{"formula": "LiYPo2", "sg": "R-3m", "case": "neutral Y vacancy (V(Y)), 28-atom host supercell", "xc": "B3PW91", "calculated width of the largest electronic gap close to E_F [eV]": 1.118, "largest on-site spin moment [Bohr magnetons]": 0.173}
{"formula": "BaPtZn3", "sg": "Cmc21", "case": "(010) slab, thickness t = 18.0 Å", "xc": "HISS", "remark": "doubtful: it includes the strain energy of another functional's geometry", "surface energy [J/m^2]": 0.47}
{"formula": "FeSi2", "sg": "P4/mmm", "case": "Sc atom occupying a Fe lattice site (Sc(Fe)), 1/8 substitution", "xc": "LDA", "remark": "doubtful: it includes the strain energy of another functional's geometry", "ΔE_sub [eV]": 3.31}
{"formula": "MgYScAl", "sg": "F-43m", "case": "neutral antisite Al on the Y sublattice (Al(Y)), 32 atoms per supercell, pure elements as reference", "xc": "r2SCAN", "E_f [eV]": 1.00}
{"formula": "Ba8CaSe3Te6", "sg": "P31m", "xc": "PET-MAD-S 1.6 (machine-learned potential)", "speed of sound (shear waves, polycrystal) [km s⁻¹]": 2.018, "Θ_D (elastic) [K]": 195.3}
{"formula": "chalcopyrite-type CuPN2", "case": "Pt atom occupying a P lattice site (Pt(P)), dopant: Pt, 6.25%", "xc": "HISS", "calculated width of the largest electronic gap close to E_F [eV]": 2.023, "calculated E_LUMO − E_HOMO [eV]": 1.332, "total spin moment m_s of the cell [Bohr magnetons]": 1, "largest on-site spin moment [Bohr magnetons]": 0.265}
{"formula": "AsTeS2", "sg": "P1", "xc": "HSE06+D3(BJ)", "remark": "doubtful: it includes the strain energy of another functional's geometry", "ΔE_f [eV atom⁻¹]": -0.07}
{"formula": "MnAlSi", "sg": "Pnma", "case": "neutral Si vacancy (V(Si)), 24-atom host supercell", "xc": "r2SCAN", "mean radial shift ⟨Δr⟩ of the defect's first neighbours (negative if inward) [Å]": -0.035, "greatest distance moved by any host atom [Å]": 0.245}
{"formula": "Ti2CrIr2CoGa2", "sg": "P-4m2", "case": "Cu atom occupying a Cr lattice site (Cu(Cr)), 1/4 substitution", "xc": "PBEsol", "remark": "doubtful", "density of electronic states g(E) within roughly 0.4 eV on either side of the Fermi level [states/eV per atom]": 0.529, "near-E_F spin polarization [%]": 5.48, "total spin moment m_s of the cell [Bohr magnetons]": 6.409, "largest on-site spin moment [Bohr magnetons]": 2.820}
{"formula": "Hf2ZrC2N", "sg": "P-3m1", "xc": "mBEEF", "density of electronic states g(E) within roughly 0.4 eV on either side of the Fermi level [states/eV per atom]": 0.151}
{"formula": "HfTiTe6", "sg": "P1", "xc": "r2SCAN+D3(BJ)", "density of electronic states g(E) within roughly 0.4 eV on either side of the Fermi level [states/eV per atom]": 0.306, "ΔH_mix relative to HfTe3 (P21/m) and TiTe3 (P21/m) [meV/atom]": 5.441}
{"formula": "Hf2TaSe6", "sg": "R-3", "case": "two-dimensional (2D) nanosheet, 1 monolayer", "xc": "vdW-DF-C09", "vacuum work function [eV]": 5.07}
{"formula": "K2CdSn", "sg": "Cmcm", "case": "Al atom occupying a Cd lattice site (Al(Cd)), 1/8 substitution", "xc": "r2SCAN+D3(BJ)", "calculated E_LUMO − E_HOMO [eV]": 0.000}
{"formula": "Li2RuSnO6", "sg": "Pnn2", "case": "(100) slab, thickness t = 9.8 Å", "xc": "PBEsol", "remark": "doubtful", "surface energy [J/m^2]": 0.56}
{"formula": "4Hc-TaSe2", "sg": "P63mc", "case": "Ge substituting for Se (site 2 of 4), 4.17% Ge", "xc": "optB88-vdW", "density of electronic states g(E) within roughly 0.4 eV on either side of the Fermi level [states/eV per atom]": 0.664}
{"formula": "Co8Pt3", "sg": "C2/m", "case": "(100) slab, thickness t = 11.7 Å", "xc": "PBEsol", "vacuum work function [eV]": 4.78}